Computed values

formula  space group  case  theory  density of states within about 0.2 eV of the Fermi level [states/eV per atom]
YTi<sub>2</sub>N<sub>3</sub>  I4/mmm, #139  with the lattice vectors of YZr<sub>2</sub>N<sub>3</sub>  DFT (r2SCAN)  0.445